NbRe5Te8 (P1), temperature: 600, bands: hse06, carriers: holes, doping: 19 | phonons at Γ and the response to a field (r2SCAN+rVV10) | static dielectric constant used in AMSET 16.5 | effective PO phonon energy ħω_PO 20 meV
CuNi6O12 (1 1 0) (Imm2, #44) | DFT (r2SCAN) | surface energy σ 1.32 J/m^2